First-principles data

* the reaction AlHI* → AlH* + I* on Al/Co-terminated CoAl(110): r2SCAN+rVV10//rev-vdW-DF2 (remark: this method puts whole depositions too far uphill; the slab's lower magnetic state isn't used) Δ_rE for separately adsorbed species -0.05 eV
* gaseous BH3(py)⁻, doublet, anion of: trihydrido(pyridine)boron: ωB97X-D3(BJ) B–H distance (center to ligand) 1.233 Å, B–N distance 1.573 Å, smallest H–B–H bond angle 110 deg, largest hydrogen–boron–hydrogen bond angle 111 deg, smallest angle between B–H and B–N bonds at the same B atom 108 deg, largest hydrogen–boron–nitrogen bond angle 110 deg
* Cu(111) with a terrace I coverage of 1.1 nm⁻², etch step *CuI + *I → CuI2(g) (the Cu is an adatom, and takes I from the terrace), simulation cell with a 0.88 nm² cross-section parallel to the surface: transition-state theory on RPBE//r2SCAN+rVV10 (remark: not checked against measurements; the products lie above the transition state) log10 of the rate constant of the barrier-crossing step at 25 °C, with k in s⁻¹ 11.3, log10 of the rate constant of the barrier-crossing step at 250 °C, with k in s⁻¹ 11.8, log10 of the rate constant of the barrier-crossing step at 600 °C, with k in s⁻¹ 12.1
* siloxane-bridged α-quartz SiO2(0001) with 2.8 HBr/nm² adsorbed on the bare surface, simulation cell with a 1.44 nm² cross-section parallel to the surface: r2SCAN+rVV10 (remark: a rebuilt layer, which a real surface needn't reach) mean QTAIM (Bader) atomic charge of added H bonded to 1 O 0.64 e, mean H-O bond distance for added H coordinated to 1 O 0.971 Å
* amorphous In-Ga-Zn oxide (In:Ga:Zn = 1:2:1), O atom (bonded to 1 In and 2 Ga; 2.73 Å from the defect) at an O vacancy holding one H (charge +1; as H on metal; the missing O was bonded to 1 In and 2 Ga; nearest metals Ga at 1.8 Å, In at 1.9 Å, Ga at 2.2 Å, Ga at 3.6 Å and Ga at 3.7 Å): DFT-r2SCAN (remark: not checked against measurements; a learned potential made the glass; includes a lasting rearrangement of the glass; without the cell's charged background, about 0.2 eV higher per unit of positive charge; with the core hole its sign may differ) initial-state chemical shift of the O 1s binding energy from its mean in the defect-free film -0.26 eV, O 1s binding energy shift in the initial-state approximation, relative to the same atom without the defect -0.27 eV
* vacancy on the bcc Mo(211) surface, bigger slab supercell, 165 atomic sites, without reconstruction: RPBE (remark: the same calculation in r2SCAN missed its lab check on pure metals' adatoms) energy barrier to migration parallel to [-111] 0.99 eV, migration barrier perpendicular to [-111] 1.77 eV
* single gas-phase pair of neutral Be and Rb atoms, lowest-lying state found, unrestricted orbitals: scalar-relativistic r2SCAN ⟨S^2⟩ at 0.1 Å separation 3.75, ⟨S^2⟩ at 0.125 Å separation 3.75, ⟨S^2⟩ at 0.15 Å separation 3.76, ⟨S^2⟩ at 0.2 Å separation 3.76, ⟨S^2⟩ at 0.25 Å separation 3.76, ⟨S^2⟩ at 0.3 Å separation 3.76
* O vacancy near the amorphous Al2O3/amorphous In3GaZn2O8 interface, site in the amorphous Al2O3 film, 1.4 Å off interface 2, CN = 3 (Al): DFT-r2SCAN (remark: one site in one model; one charge is only metastable; includes a wider rearrangement of the stack; not converged with the cell's size; the same calculation in HSE06 missed its lab check) (+1/0) charge transition level above the VBM of amorphous In3GaZn2O8 1.50 eV
* one Al atom on suspended single-layer 1H-TaS2 containing one Ta vacancy: RPBE on rev-vdW-DF2 geometries (remark: the same calculation in r2SCAN+rVV10 missed its lab check) depth of the deepest binding site below the free-atom energy (positive if bound) 6.61 eV, relative energy of the permeation transition state (reference: isolated atom) -6.56 eV, lowest-energy-site energy with respect to an adatom on the pristine monolayer -3.70 eV, energy at the through-sheet saddle point with respect to an adatom on the defect-free sheet -3.66 eV
* ferroelectric o-phase (Pca21) Hf0.5Zr0.5O2 (001) layer between two grounded Ti-terminated TiN (111) contacts, 8 cation planes thick, ordered alloy, rock-salt TiN strained to fit the film, abrupt single-domain model, polarization counted from cubic fluorite, with 1 O removed for each outermost cation at its top interface, polarized away from the top interface: PBEsol with a finer k-mesh on r2SCAN+rVV10 geometries (remark: not checked against measurements; an energy is sensitive to spin; the film became distorted at an interface; the reference film became distorted at an interface; includes any change in the interface's reconstruction) reduction energy of the stoichiometric interface (relative to O2 at 0 K, uncorrected) 5.34 eV per O removed
* gallium zinc oxide (amorphous, 1 Ga per 1 Zn), O atom (bonded to 2 Ga and 1 Zn; to 1 Ga and 2 Zn without the defect; 1.90 Å from the defect) at an O vacancy holding two H (charge 0; as two H on metals; the missing O was bonded to 2 Ga and 1 Zn; nearest metals Ga at 1.8 Å, Zn at 1.9 Å, Ga at 2.2 Å, Zn at 3.2 Å and Ga at 3.2 Å): HSE06 on r2SCAN geometries (remark: such values missed their lab check; a learned potential made the glass) electric quadrupole coupling constant C_Q of the O-17 nucleus 3.58 MHz
* hydroxylated monoclinic ZrO2(-111), with 4.5 bridging OH per nm², after adsorbing 6.0 HCl per nm², 1.33 nm² cell: r2SCAN+rVV10 (remark: a rebuilt layer, which a real surface needn't reach) number of broken back bonds per cell 6
* cubic Y2O3 [Ia-3], Si_Y–V_O center, most stable geometry for each charge state: DFT-HSE06 (remark: not checked against measurements) (3+/2+) level relative to the valence band maximum 3.37 eV
* tetragonal NbAl3 [I4/mmm], randomly distributed substitutional Al on Nb sites, D0_22 phase, defects on 25% of Nb sites, or 6.2 per 100 total sites: r2SCAN on PBEsol geometries g(E_F), electronic density of states per atom at the Fermi level 0.27 states/(eV atom)
* slab model of the tetragonal HfO2 (110) surface (P42/nmc, free-standing, 2 cation layers), indexed with a = 3.6 Å, b = 3.6 Å, c = 5.2 Å, coverage of 2 H2O per 26 Å² on each surface: r2SCAN+rVV10 (remark: not checked against measurements; the bare film was held to its symmetry; sensitive to the arrangement of H) ionization potential change ΔI compared with the bare slab (bulk valence band top to vacuum level, both faces averaged) -1.88 eV
* Gd,Ti-codoped polar orthorhombic (Pca2_1) ZrO2 with Gd on 6.25% and Ti on 3.12% of the cation sites and compensating vacancies on 1.56% of the O sites, 0 GPa, one Zr29Gd2TiO63 quasirandom supercell, spatially uniform +P to −P switching, tetragonal pathway: DFT (LDA) (remark: not checked against measurements) polarization switching barrier 15.1 meV per formula unit, ΔE between final and initial polarization states, E_final − E_initial, with dopants kept on their original sites -0.3 meV per formula unit, spontaneous polarisation along c, taken as half the switched charge 49.4 μC/cm2